Computed values

Task: estimate the r²SCAN result for beta-Ga2O3 (C2/m) containing 1.6×10²¹ tellurium atoms per cubic centimeter in place of 4.17% of its gallium atoms (ordered neutral dopants, site CN = 6 (O neighbors), undoped-host lattice (r2SCAN), site sym. m, w/o SOC) (remark: not checked against measurements; another form is close in energy, and other methods may prefer it).
Answer: calculated mean energy of the lowest majority-spin impurity band in the gap above the valence band edge 0.92 eV, calculated lowest majority-spin in-gap impurity band, lower edge relative to the valence band maximum 0.64 eV, calculated upper band edge of the lowest majority-channel dopant band within the bandgap, referenced to the VBM 1.01 eV, occupation of the lowest in-gap majority-spin impurity band 100 %, Te contribution to the lowest impurity band within the band gap, majority-spin channel 23 % and Te-neighbor share of the lowest majority-spin in-gap impurity band 62 %

Q: What does LAK on r²SCAN geometries give for an O atom (bonded to 2 In and 1 Zn; 2.83 Å from the defect) at an O vacancy (charge 0; the missing O was bonded to 3 In and 1 Zn; nearest metals In at 1.2 Å, In at 2.2 Å, In at 2.4 Å, Zn at 2.6 Å and In at 3.6 Å) in a-InZnO (In:Zn = 2:1) (remark: such values missed their lab check; a learned potential made the glass; it may ionize in a larger cell)?
A: The ¹⁷O NMR quadrupolar coupling parameter C_Q is 3.75 MHz.

Q: What does r²SCAN+rVV10 give for polar orthorhombic (Pca21) Hf0.5Zr0.5O2 with Er on 6.25% of the cation sites and compensating vacancies on 1.56% of the O sites ((111) layer under equibiaxial strain of 0%, one Hf15Zr15Er2O63 special quasi-random cell, domain-wall-free polarization reversal through the tetragonal phase)?
A: The mean anion travel with respect to the cation sublattice is 0.537 angstrom and the effective anion charge averaged over the switching path is -1.96 e.

Q: What does r²SCAN+rVV10 give for a tetragonal P4mm PbZr0.5Ti0.5O3(001) slab between two TiC(001) contacts held at the same potential (17 cation planes thick, ending in PbO, ordered alloy, rock-salt TiC strained to fit the film, abrupt single-domain model, at the interface that the polarization points away from) (remark: not checked against measurements; the electrode is strained by up to 7.7%)?
A: The interface distance d from the film's terminal cations to the electrode's first atomic layer is 2.79 angstrom, the Δz_buckling (first electrode layer) is 0.95 angstrom, the electrode Bader charge (half nearest the interface) is 2.09 e/nm², the average Bader charge per O atom in the film's outermost O layer is -1.26 e and the maximum protrusion of film oxygen beyond the film's outermost cations is 0.44 angstrom.